Simulation summary

Q: What does optB88-vdW//rev-vdW-DF2 give for CH₂NH₂ adsorbed on RuAl(110) exposing both Al and Ru atoms (remark: the same calculation in rev-vdW-DF2 missed its lab check)?
A: The formation energy (against CH4(g), NH3(g) and H2(g)) is 0.31 eV.